Crystal & Symmetry & System & Method & Remark & Lattice thermal conductivity at 200 K [W/(m K)] & Lattice thermal conductivity at 400 K [W/(m K)] & Lattice thermal conductivity at 600 K [W/(m K)] \\
\hline
zinc-blende gallium(III) phosphide & F-43m & Zn$_\text{Ga}$ defect, q = -1, defect density 1×10²⁰ cm⁻³, without phonon-carrier scattering & HSE06 (partly with r2SCAN force constants) + T-matrix and Boltzmann transport & the same calculation in r2SCAN missed its lab check on dopants that give free carriers; the defect's scattering is probably a little low & 150 & 69.3 & 43.3 \\
wurtzite gallium(III) nitride & - & Er$_\text{Ga}$ defect, direction-averaged, at a neutral defect density of 1e20 cm^-3 & HSE06 (partly with r2SCAN force constants) + T-matrix and Boltzmann transport & the same calculation in r2SCAN missed its lab check; from a small supercell, whose images affect the defect strongly & 136 & 81.2 & 59.8 \\
bixbyite indium(III) oxide & Ia-3 & Mg$_\text{In}$ defect, In site with C2 symmetry, charge state +1, free-carrier scattering neglected, defect concentration 1 × 10²⁰ cm⁻³ & PBEsol (partly with r2SCAN force constants) + T-matrix and Boltzmann transport & the same calculation in r2SCAN missed its lab check on dopants that give free carriers; the defect's scattering is probably a little low & 17.2 & 8.24 & 5.66 \\
α-germanium & - & Cd$_\text{Ge}$ defect, q = -2, defect density 1×10²⁰ cm⁻³, without phonon-carrier scattering & PBEsol (partly with r2SCAN force constants) + T-matrix and Boltzmann transport & the same calculation in r2SCAN missed its lab check on dopants that give free carriers; the host's gap nearly or wholly closes in this functional; sensitive to a small gap between the defect's levels & 43.0 & 23.6 & 16.1 \\
zinc-blende gallium antimonide & - & P$_\text{Ga}$ defect, neutral charge state, defect density 1×10²⁰ cm⁻³ & HSE06 (partly with r2SCAN force constants) + T-matrix and Boltzmann transport & the same calculation in r2SCAN missed its lab check; rough, as its electronic state depends on the k-points; the force constants are rough & 16.4 & 10.3 & 7.54 \\
wurtzite BeO & P63mc & interstitial F, charge -1, no free-carrier scattering, 1e20 defects/cm³, averaged over directions & HSE06 (partly with r2SCAN force constants) + T-matrix and Boltzmann transport & the same calculation in r2SCAN missed its lab check on dopants that give free carriers; the defect's scattering is probably a little low & 220 & 122 & 90.7 \\
AlSb (aluminum antimonide) & F-43m & As$_\text{Al}$ defect, neutral charge state, defect density 1×10²⁰ cm⁻³ & PBEsol (partly with r2SCAN force constants) + T-matrix and Boltzmann transport & the same calculation in r2SCAN missed its lab check; from a small supercell, whose images affect the defect strongly & 23.1 & 13.6 & 9.64 \\
monoclinic zirconium dioxide & P2$_1$/c & H$_\text{O}$ defect, O site with CN = 3, q = +1, defect conc. 1E20/cm3, excl. free-carrier scattering, direction-averaged & HSE06 (partly with r2SCAN force constants) + T-matrix and Boltzmann transport & the same calculation in r2SCAN missed its lab check on dopants that give free carriers; the defect's scattering is probably a little low; the host's anharmonic force constants fit less well than usual & 16.9 & 7.92 & 5.48 \\